First-principles data

MgCu3 (space group Pm-3m) / DFT-r2SCAN / formation enthalpy -0.02 eV per atom
Si2OS3 (space group I4_1/acd) / a learned potential, on a structure that the potential relaxed and DFT didn't / equilibrium volume V_0 from ML force field relaxation only (no DFT relaxation) 22.34 Å3/atom / MLFF formation energy E_form of the MLFF-optimised structure without DFT re-optimisation -1.331 eV per atom / MLIP energy above competing phases (MLIP-relaxed structure, no DFT relaxation) 57 meV/atom
AlLaN2 (space group P4/nmm) / DFT-r2SCAN / formation enthalpy -1.49 eV per atom
Ta3ScN4 (space group P-3m1), (10-10) slab / DFT-r2SCAN / E_vac − E_F 3.34 eV
chalcopyrite AgInSe2 (space group I-42d) / the Wannier-Mott model (on r2SCAN's masses and permittivity) (remark: by the Wannier-Mott model) / computed binding energy of the exciton associated with the optical gap 0.01 eV
copper dioxide (space group Pnnm), (010) slab / r2SCAN+U+rVV10 / surface energy γ 0.54 J/m²
trihafnium tetranitride (space group C2/m) / DFT-r2SCAN / shear modulus G 130 GPa / modulus of elasticity 323 GPa
trivanadium heptaoxide (space group P2_1/c) / r2SCAN+U / shear modulus G 38 GPa / modulus of elasticity 94 GPa